Calculated properties

cubic BaAgO3 (Pm-3m) was studied in r2SCAN, where its volume equals 14.0 Å³ per atom.